{"compound": "amorphous SiO₂ surface model (OH coverage = 4.1 nm⁻²)", "system": "band of the bend of OH bonded to Si (the 2nd highest in wavenumber of 3 such; one mode per cell) at the reacting site before the step O-H* + SiMe3(OMe) → O-SiMe2(OMe)* + CH4, computational cell 1.5 nm² in area", "method": "rev-vdW-DF2", "remark": "such values missed their lab check in r2SCAN+rVV10; one small patch, and a learned potential made the glass", "harmonic vibrational wavenumber ν̃ [cm⁻¹]": 912}